Within HSE06+BSE, BSe in P-3m1 is found to have a median energy of the optical transitions of 5.898 eV. Within PBEsol, Ca3CdZn2N2As2 in Pm is found to have a median energy of the optical transitions of 3.311 eV. Within PBEsol, rhombohedral LiCa2AgCl6 in R3 (under an applied pressure of 1.5 GPa) is found to have a median energy of the optical transitions of 8.802 eV. Ruddlesden-Popper Ba2ZrO4 (+3% strain applied along the [001] axis) was studied in PBEsol, where its median energy of the optical transitions equals 7.938 eV, its energy relative to the unstrained cell equals 6.853 meV/atom and its uniaxial stress, positive in tension equals 4.431 GPa. monoclinic SnGe2Br6 in C2/m was studied in rev-vdW-DF2, where its median energy of the optical transitions equals 4.700 eV. tetragonal Zr2Pd2InP in I-42d was studied in PBEsol, where its median energy of the optical transitions equals 2.434 eV. rhombohedral Sr2ZnAsPO8 in R3m was studied in r2SCAN, where its median energy of the optical transitions equals 10.93 eV. Within PBEsol, tetragonal ordered Ga0.8Al0.2P in I-4m2 (under an applied pressure of 1.5 GPa) is found to have a median energy of the optical transitions of 4.513 eV. CdZn3O4 in R-3m (+2% biaxial strain in the (0001) plane) was studied in PBEsol, where its median energy of the optical transitions equals 6.151 eV, its energy relative to the unstrained cell equals 6.740 meV/atom and its mean in-plane stress, positive in tension equals 5.217 GPa. tetragonal BeNa2GeS4 in I-4 (in the unit cell of BeAg2GeS4) was studied in r2SCAN, where its median energy of the optical transitions equals 7.233 eV. Within DD-r²SCANH, tetragonal bismuth oxyselenide in I4/mmm is found to have a median energy of the optical transitions of 4.483 eV. tetragonal BeCaO2 in I-42d (+1.5% biaxial strain in (001), no Poisson relaxation) was studied in revTPSS, where its median energy of the optical transitions equals 9.076 eV, its energy relative to the unstrained cell equals 5.060 meV/atom and its mean in-plane stress, positive in tension equals 5.561 GPa. monoclinic ordered HgSe0.75S0.25 in Pm was studied in HSE12, where its median energy of the optical transitions equals 5.411 eV. orthorhombic BaCu2Se2 was studied in BEEF-vdW, where its median energy of the optical transitions equals 3.691 eV. Within r2SCAN, ScInC3N6 in Cm (on the lattice of YScC3N6) is found to have a median energy of the optical transitions of 6.347 eV. Within HSE06, KBaHgSb in P42/mmc is found to have a median energy of the optical transitions of 2.199 eV.